Cs1 O8 Rb2 Ta1 (I-42m, tetragonal) by LDA => theoretical energy gap 3.41 eV
Sc2 Se1 Te2, Ge-for-Sc substitution (Ge_Sc) (3-fold site) in a sheet, 12.5% Ge-doped by PBEsol (remark: doubtful) => workfunction 5.79 eV